{"compound": "hexagonal B1 C1 Na1", "space_group": "P63/mmc, no. 194", "system": "(0001) plane strained biaxially by +1.5%", "method": "TM", "volume [Å³ per atom]": 9.7}
{"compound": "rhombohedral Ba2 Cu1 Zn1", "space_group": "R3m, no. 160", "method": "r²SCAN+D3(BJ)", "compression modulus [GPa]": 16}